Calculated properties

Within r²SCAN, an O atom (bonded to 1 In, 1 Ga and 1 Zn; 2.89 Å from the defect) at interstitial H (charge -1; as H on metal; nearest metals Ga at 1.6 Å, Ga at 1.8 Å, Ga at 2.6 Å, Zn at 2.7 Å and Zn at 3.4 Å) in InGaZnO₄ (amorphous, low density, 5.24 g/cm³) (remark: not checked against measurements; a learned potential made the glass; usually not the lowest form at this charge; without the cell's charged background, about 0.2 eV higher per unit of positive charge; with the core hole its sign may differ) is found to have an initial-state ΔBE(O 1s) vs. the O mean in the defect-free film of -0.55 eV and an initial-state chemical shift of the O 1s XPS binding energy from the same atom's defect-free value of -0.04 eV. An O atom (bonded to 2 Ga and 1 Zn; 2.70 Å from the defect) at an O vacancy (charge 0; the missing O was bonded to 1 In, 1 Ga and 2 Zn; nearest metals Ga at 1.7 Å, In at 1.9 Å, Zn at 2.4 Å, Zn at 2.9 Å and Zn at 2.9 Å) in a-InGaZnO (In:Ga:Zn = 3:1:2) was studied in r²SCAN (remark: not checked against measurements; a learned potential made the glass; includes a lasting rearrangement of the glass; with the core hole its sign may differ), where its initial-state ΔBE(O 1s) vs. the O mean in the defect-free film equals 0.38 eV and its initial-state chemical shift of the O 1s XPS binding energy from the same atom's defect-free value equals 0.34 eV.